- Ga2CaN2 (P-6m2): HSE06 computed E_gap 2.18 eV
- BiCaBr2 (R-3m): HSE06 computed E_gap 1.10 eV
- SnLu3C (Pm-3m): r2SCAN crystallographic density D_x 10.31 g/cm^3, energy above the convex hull of competing phases -127 meV per atom, cohesive energy 5.54 eV per atom, total density of states (TDOS) at E_F 0.40 per eV per atom
- SbOI (P4/nmm): r2SCAN electron density-of-states effective mass 0.79 m₀, lightest principal electron mass 0.20 m₀, effective electron mass m_n* in the direction of largest mass 19.89 m₀, energy separation to the next conduction band at the CBM 0.86 eV, DOS effective mass m_d* for holes 5.10 m₀, effective hole mass m_h* along the direction of smallest mass 0.56 m₀
- chalcopyrite magnesium silicon phosphide (I-42d): r²SCAN+rVV10 pressure derivative of the average refractive index (dn/dP) -0.26 10⁻³ per GPa, maximum stress-optic coefficient 29.91 per TPa, largest longitudinal-mode acousto-optic figure of merit 2.58 10⁻¹⁵ s³/kg, maximum Brillouin figure of merit n⁷p²/(ρv) 112 10⁻⁹ m² s/kg
- Re2Cs2S5 (R-3c): an independent-particle absorption spectrum (r²SCAN+rVV10, shifted to HSE06's gap) Δn(589 nm) 0.078, optical constant n at 589 nm 2.71, computed absorption onset relative to the band gap 0.11 eV
- Cs2ThI6 (Fm-3m), element: Cs: r²SCAN+rVV10 minimum phonon wavenumber over q = 0 optical modes and cell-doubling modes (r²SCAN with a dispersion correction) -12 1/cm
- MgLiCl3 (C2/m): LDA TDDFT absorption depth at 30.4 nm 371.4 nm, TDDFT absorption depth at 58.4 nm 11.9 nm, R(30.4 nm) from TDDFT 0.25 %, R(58.4 nm) from TDDFT 8.1 %, attenuation length at λ = 30.4 nm normalized to its value at λ = 58.4 nm 31.3